formula  space group  system  theory  result
WZn7  I4/mmm  on the lattice of WNi7  DFT (r2SCAN)  near-Fermi-level density of states (DOS, window half-width ≈ 0.2 eV) 0.169 states/eV per atom
Sc2C  P-3m1  -0.75% biaxial strain in the (0001) plane  rVV10  near-Fermi-level density of states (DOS, window half-width ≈ 0.2 eV) 0.874 states/eV per atom; average Fermi velocity 1.981 10⁵ m/s; E(ε) − E(0) 1.533 meV per atom; mean biaxial stress (tension positive) -1.852 GPa
Mn2PbAl  P4/mmm  on the lattice of Mn2GaAl  hybrid DFT (HSE06)  near-Fermi-level density of states (DOS, window half-width ≈ 0.2 eV) 0.317 states/eV per atom; DOS spin polarization near EF -42.62 %; largest local magnetic moment (spin contribution) 3.173 μ_B
Ir2Si  I4/mmm  on the lattice of Pt2Si  DFT (r2SCAN)  near-Fermi-level density of states (DOS, window half-width ≈ 0.2 eV) 0.802 states/eV per atom; average Fermi velocity 6.623 10⁵ m/s; isotropic shear modulus μ (Hill approximation) 57.17 GPa; VRH Young's modulus 157.9 GPa; c11 310.8 GPa; c12 277.4 GPa